Calculated properties

Calculations on Ca1 Mg1 Mn2 O4 (Pc, monoclinic) with derived from displacements and Berry phases for the dielectric response (r2SCAN) yield a mean frequency of the polar vibrations of 374 cm⁻¹.